We ran HSE06 on the (110) facet of TaRu$_5$Si$_4$ in P4/mmm (6.2 Å film) (remark: doubtful: it includes the strain energy of another functional's geometry) and found that its specific surface energy is 2.19 J m⁻².